Pb2ZrTiO6 (PZT 50/50) (No. 160), Pt_{Zr}
functional: r2SCAN with HSE06 band edges
remark: may be too deep; such peaks were too low in GaN
photoluminescence peak energy for radiative recombination of a valence-band hole with the defect in charge state -4: 1.17 eV

HfZrO4 (HZO) (No. 2), Cd_{Zr}, an ordered alloy
functional: r2SCAN with HSE06 band edges + a polaron self-interaction correction
remark: such peaks were too low in GaN
luminescence peak if a centre of charge -1 captures an electron radiatively: 3.10 eV